DFT results

1. MnV(PO₄)₂F₂ in P1̄: r2SCAN+U largest site-resolved magnetic moment 3.34 Bohr magnetons, μ_0M 0.00 T, energy advantage of parallel spin alignment over the best alternative arrangement -2 meV per magnetic atom